Simulation summary

| crystal | space group | functional | remark | result |
|---|---|---|---|---|
| cubic ordered Rb0.75Na0.25Br | Pm-3m, #221 | DFT (PBEsol) | - | mean clamped-ion dielectric constant 2.648; direction-averaged n(0) 1.627; Δn (n_e − n_o) 0.000 |
| tetragonal ZrSnSe4 | I-4, #82 | DFT (PBEsol) | doubtful | mean clamped-ion dielectric constant 8.545; direction-averaged n(0) 2.923 |